DFT results

crystal & space group & method & volume [Å³ per atom] \\
\hline
W2S3O3 & C2/m, No. 12 & PET-MAD-S 1.6 (machine-learned potential) & 20.8 \\
MgNi2In & P63/mmc, No. 194 & OFR2 & 14.8 \\
Rb4Au4Se2TeS & Imm2 & HISS & 34.5 \\
ScRh2Si2 & I4/mmm & SCAN & 15.2 \\